DFT results

crystal; space group; system; method; remark; result
CaSc2Pt3; P4/mmm; -; SCAN+rVV10; -; average DOS within approximately ±0.4 eV of the Fermi level 0.467 states/eV per atom
Al3 As5 B1 Ga1; #160; -; MS-PBEl; -; electron effective mass 0.13 m_e
Pt5 Zn1; #123; Pd_Pt (site 2 of 3), 1 out of 20; optB88-vdW; -; average DOS within approximately ±0.4 eV of the Fermi level 1.066 states/eV per atom
Co1 Fe4 Si1; #123; -; r2SCAN meta-GGA; -; formation enthalpy -0.2 eV/atom
Pd3 Ti5; #123; Pd_Ti^{×} (site 2 of 3), supercell size: 32 atoms; r2SCAN meta-GGA; -; "average outward displacement of the defect's nearest neighbors 0.016 Å; maximum displacement of a host atom from its unrelaxed position 0.137 Å"
ordered In0.25Ga0.75As0.125P0.375Sb0.5; #42; -; r2SCAN meta-GGA; -; formation enthalpy -0.3 eV/atom
In2Ga3Al3P8; Pm; Pb substituting for Al (site 2 of 3), 1 in 6; r2SCAN meta-GGA; -; "a 6.916 Å; cell length b 3.964 Å; lattice parameter c 13.17 Å; average of the 4 shortest interatomic distances from the doping site 2.663 Å; change in average atomic volume 2.576 %"
Ga2 La1 Zr2; #139; Ga_La^{×}, supercell size: 25 atoms; r2SCAN meta-GGA; -; "average outward displacement of the defect's nearest neighbors 0.084 Å; maximum displacement of a host atom from its unrelaxed position 0.093 Å"
F6 O1 Sn4; #19; (010) surface, 10.7 Å thick; HISS+SOC; -; theoretical lowest direct bandgap 4.750 eV
Ag1 Pd2 Sn1; #123; -; r2SCAN meta-GGA; -; "a 3.998 Å; lattice parameter c 8.450 Å"
O4 Sn1 Zr1; #15; (001) surface, 7.6 Å thick; DFT (PBEsol); -; electron affinity χ 4.1 eV
S2 Te1 Zn3; #156; (11-20) surface, 7.9 Å thick; r2SCAN meta-GGA; -; surface energy γ 0.3 J m⁻²
As2 Ge2 Te5; #164; Zr_Te (next to 3 As), 1 out of 20; rVV10; -; theoretical gap between the highest occupied and lowest unoccupied levels 0.000 eV
Al3 Ni7; #12; -; MACE-MPA-0 (machine-learned potential); -; frequency of the lowest Γ-point optical mode (negative values denote imaginary frequencies) 103.5 cm-1
In1 Ir4 Ti3; #123; -; r2SCAN meta-GGA; -; "a 4.149 Å; lattice parameter c 7.116 Å"
ScIrGa; Pnma; (100) surface, 12.6 Å film; PET-MAD-S 1.6 (machine-learned potential); -; surface energy γ 1.7 J m⁻²
Hf1 P2 Pd2; #164; (11-20) surface, 5.8 Å thick; HSE06 hybrid DFT; -; E_vac − EF 4.8 eV
half-Heusler HfRhAs; -; (110) surface, 6.4 Å thick; r2SCAN meta-GGA; -; "avg. NN distance rNN 2.550 Å; slab thickness between the outermost nuclei 4.404 Å; separation of the closest pair of atoms 2.503 Å"
chalcostibite CuSbS2; Pnma; W substituting for Cu, 1 in 8; r2SCAN meta-GGA; -; "a 6.189 Å; cell length b 3.806 Å; lattice parameter c 14.23 Å; average of the 4 shortest interatomic distances from the doping site 2.392 Å; change in average atomic volume -0.275 %"
Ba2 Cr1 F1 O3; #129; (100) surface, 3.9 Å thick; r2SCAN meta-GGA; -; highest spin magnetic moment among all atomic sites 2.405 Bohr magnetons
Bi2 Se3; #167; (0001) surface, 9.7 Å thick; HSEsol; -; electron affinity χ 3.9 eV
Ag1 Pd8 Zn2; #12; -; optPBE-vdW; doubtful: it includes the strain energy of another functional's geometry; formation enthalpy -0.2 eV/atom
Cu3 Ni3 Ti2; #155; Ni_Cu^{×}, supercell size: 32 atoms; HSE06 hybrid DFT; -; average DOS within approximately ±0.4 eV of the Fermi level 0.354 states/eV per atom
ordered MoS0.5SeTe0.5; -; P_Se (site 2 of 2) in a sheet, 1 out of 12; DFT (PBEsol); -; "theoretical maximum bandgap in the neighbourhood of the Fermi energy 1.037 eV; theoretical gap between the highest occupied and lowest unoccupied levels 0.195 eV"